DFT results

compound  space group  system  functional  ΔE<sub>f</sub> [eV]
VAgK<sub>2</sub>S<sub>4</sub>  C2/c  K<sub>Ag</sub>[0], 32 atoms per supercell, pure elements as reference  PET-OMAD-S (machine-learned potential)  -0.8